formula  case  method  remark  result
gaseous IrFCl2  name: dichlorofluoroiridium  binary-encounter-Bethe (BEB) theory on Hartree-Fock orbitals with an ωB97M-V threshold  not checked against measurements; Hartree-Fock's electronic state may differ from DFT's  total electron-impact ionization cross section at 100 eV 11.0 Å²; total electron-impact ionization cross section at 200 eV 9.14 Å²; total electron-impact ionization cross section at 500 eV 5.56 Å²; total electron-impact ionization cross section at 1000 eV 3.42 Å²
TaCl2 on N-terminated ε-TaN(10-11)  -  rev-vdW-DF2  -  net Bader charge on the adsorbate 0.38 e; work function change on adsorption (one adsorbate per 1.12 nm²) 0.53 eV; highest harmonic wavenumber of the adsorbate 355 cm-1